First-principles data

- single adatom of W on Ta(110) with one quarter of its top-layer sites taken by Mg: r2SCAN+rVV10 (remark: the added element's arrangement is assumed) nearest-neighbour distance to Ta at the saddle point for the most facile hop 2.35 Å, zTS − z_top(clean) for the lowest-barrier hop 1.27 Å, net atomic charge from Bader analysis at the saddle of the easiest hop -0.85 e, magnitude of the adatom's Hirshfeld spin moment at the transition state of the lowest-barrier hop 1.43 Bohr magnetons